Within PBEsol on rescaled r2SCAN geometries, (111) cleavage through a layer of substitutional S on Ir sites in Ir [Fm-3m, no. 225] (3.91 S per nm² or 1 per 4 primitive cells of the plane, neutral cell, cut between atomic planes 2.22 Å apart) (remark: not checked against measurements) is found to have a change in rigid work of separation per S atom relative to the pure crystal of -1.58 eV, a maximum traction under rigid separation (estimated at the r2SCAN peak-traction opening) of 35.6 GPa and a relative shift of the maximum traction from the pure-crystal value, estimated at the opening of maximum traction in r2SCAN of -20.4 %.